Calculated properties

Crystal & System & Method & Remark & Common logarithm of the reaction rate in s⁻¹ per open site under 1 Torr of reactant gas at 100 °C & Common logarithm of the reaction rate in s⁻¹ per open site under 1 Torr of reactant gas at 200 °C & Common logarithm of the reaction rate in s⁻¹ per open site under 1 Torr of reactant gas at 300 °C & Common logarithm of the reaction rate in s⁻¹ per open site under 1 Torr of reactant gas at 400 °C & log10 of the rate constant (s⁻¹) for reaction from the adsorbed state at 100 °C & log10 of the rate constant (s⁻¹) for reaction from the adsorbed state at 200 °C \\
\hline
α-cristobalite SiO$_2$(101) with a single-silanol density of 4.9 nm⁻² & reaction Ge-O-H* + TiCl4 → Ge-O-TiCl3* + HCl (next cycle's ligand exchange; following O-H* + GeCl4 → O-GeCl3* + HCl and then O-GeCl3* + H2O → O-GeCl2(OH)* + HCl and then O-GeCl2(OH)* + H2O → O-GeCl(OH)2* + HCl and then O-GeCl(OH)2* + H2O → O-Ge(OH)3* + HCl; the grafted Ge is bonded to one O of the surface), 1.63 nm² cell & transition-state theory on rev-vdW-DF2//r²SCAN+rVV10 & r2SCAN+rVV10 missed its lab check on barriers & 2.1 & 2.0 & 1.9 & 1.9 & 5.9 & 7.5 \\